With DFT-r2SCAN, we obtain for Ga4GeSb2Te [I-42m] a r2SCAN electronic dielectric constant of 14.49.

With DFT-r2SCAN, we obtain for Hf4NiP [P4/mcc] a transport spin polarization (negative if minority spins dominate) of 0.00 %, a minimum directional plasma frequency of 2.58 eV, a highest Drude plasma frequency along any direction of 3.57 eV, a bulk resistivity times mean free path, ρ0λ of 18.1 10⁻¹⁶ Ω m², a best-axis ρλ product of 13.3 10⁻¹⁶ Ω m² and a (ρλ)_max (worst axis) of 22.0 10⁻¹⁶ Ω m².

Calculations on CdZn4Te5 [P3m1] with strained cells' levels (r2SCAN, without spin-orbit coupling) yield an electron DP constant of 6.3 eV.

With r2SCAN+U, we obtain for K2Cu3Ge5O14 [P-1] a thermal-conductivity-weighted median phonon mean free path Λ50 at room temperature (Boltzmann transport, r2SCAN with Hubbard U) of 18.7 nm and a four-phonon contribution to the total scattering rate of heat-carrying phonons at room temperature (BTE, r2SCAN+U) of 18.5 %.